## Si–Cl bond cleavage in SiCl(OH)$_2$-Cl by OH⁻ in aqueous solution, 3 further explicit waters, etchant at 1 mol/L, an alternative to the lowest path found, associative path
r²SCAN-D4/SMD//B3LYP-D4 results
remark: this method missed its lab check
Gibbs energy barrier at 25 °C (largest rise from the reactants or any minimum reached first): 54.4 kJ/mol

## H$_2$O$_2$-driven Ga–P bond oxidation involving H$_3$O⁺ in aqueous medium for a cluster mimicking GaP (Ga(OH)$_2$(H$_2$O)-PH$_2$), 3 further explicit waters, etchant at 1 mol/L, its parts already together, multistep oxidation
r²SCAN-D4/SMD//B3LYP-D4 results
remark: this method missed its lab check; the metal has fewer neighbors than in many solids, so may react far more easily than its film; the metal may hold too few waters; ωB97M-V's barriers on metals are below measured ones
Gibbs energy barrier at 25 °C (largest rise from the reactants or any minimum reached first): 54.1 kJ/mol
log10 of the Eyring rate per bond in s⁻¹ (25 °C, 1 mol/L of preassociated etchant): 3.3

## HF-induced Si–Si bond scission in the silicon model cluster Si(OH)$_3$–SiH$_3$ in the aqueous phase, 4 further explicit waters, etchant at 1 mol/L, an alternative to the lowest path found, associative path
PBE0-D3(BJ)/SMD//B3LYP-D4 results
remark: this method missed its lab check
Gibbs energy barrier at 25 °C (largest rise from the reactants or any minimum reached first): 69.7 kJ/mol

## aqueous cleavage of the Zn-O bond of Zn(OH)(H2O)2-OSn(OH)3 (a cluster model of an oxide of In, Ga, Zn or Sn, such as IGZO or ITO) by H2O2 (keeping its O-O bond), 3 further explicit waters, etchant at 1 mol/L, a path on which the metal first binds the new group
PBE0-D3(BJ)/SMD//B3LYP-D4 results
remark: this method missed its lab check; the metal has fewer neighbors than in many solids, so may react far more easily than its film; the metal may hold too few waters; ωB97M-V's barriers on metals are below measured ones; forms with a further bridge, which can be much lower, were left out
Gibbs energy barrier at 25 °C (largest rise from the reactants or any minimum reached first): 31.6 kJ/mol
log10 of the Eyring rate per bond in s⁻¹ (25 °C, 1 mol/L of etchant): 7.3